DFT results

compound & case & method & remark & result \\
\hline
Ru_i in amorphous La2Hf2O7 & charge state +1, averaged over the lowest-energy site in each cell & DFT (r2SCAN) & a learned potential made the glass & net atomic charge of Ru from Bader analysis 0.65 e; net spin magnetization 1 Bohr magnetons \\
(2×2)-O/Ru(0001) (0.25 ML, hcp hollow) & surface Ru atom (bonded to 9 Ru, and to Ru of the adsorbate; 1.2 Å below the adsorbate-free surface's top heavy atom) beside reacted (benzene)(1,3-cyclohexadiene)ruthenium (split into C6H8Ru (on O and Ru) and C6H6 (with no bond to the surface)), surface coverage 0.99 nm⁻² & r2SCAN on r2SCAN+rVV10 geometries & other products may be lower & atoms-in-molecules (AIM) charge on Ru in the ground state 0.00 e; Bader charge on core-ionised Ru, counting the hole's positive charge -0.30 e \\